Simulation summary

Within r²SCAN, Al₂CuIr (110) [No. 67] (film thickness 6.5 Å) is found to have a density of states within about 0.2 eV of the Fermi level of 0.457 states/eV per atom.
Within optB88-vdW, Zr₂HfN₃ (10-10) [No. 164] (film thickness 8.3 Å) is found to have a density of states within about 0.2 eV of the Fermi level of 0.506 states/eV per atom.
Within WC, NiPtRu₂ (110) [No. 99] (film thickness 9.5 Å) is found to have a density of states within about 0.2 eV of the Fermi level of 1.290 states/eV per atom.
orthorhombic palladium monosilicide was studied in LDA, where its density of states within about 0.2 eV of the Fermi level equals 0.238 states/eV per atom.